Formula, Space group, Method, Bulk modulus [GPa]
HfMoO4, C2/m, GGA-PBEsol, 169
Mg3In2Se6, R-3m, r²SCAN+rVV10, 40
MgSnAs2, P-4m2, r²SCAN+rVV10, 56
PbFCl-type NdSeF, -, r²SCAN+D4, 97
LaRhGa2, Cmmm, GGA-PBEsol, 98
LiBeB, P2_1/m, r²SCAN+rVV10, 55
sodium tantalate (NaTaO3), C2/m, r²SCAN+U, 87
Ti4Al2ON, P-3m1, r²SCAN, 167
Ti2Sn, P6_3/mmc, r²SCAN+rVV10, 120
Zr3SnO8, P-43m, GGA-PBEsol, 222
TiMoN2, Pmmn, r²SCAN, 331
ReTeSe, F-43m, r²SCAN+rVV10, 86
PbTbCuSe3, Pnma, r²SCAN, 52
SrErZn4, P6/mmm, r²SCAN, 54
LaYBi, P4/nmm, r²SCAN, 54
ScCu4In, F-43m, r²SCAN, 128